MgO (magnesium oxide) (Fm-3m), Al-on-Mg substitution (AlMg), charge +1, atom: Mg with 6 O at 2.09 to 2.26 Å, 4.2 Å from the defect by DFT-r2SCAN -> ground-state Bader charge of Mg 1.67 e, defect-induced change in the Bader charge on magnesium 0.00 e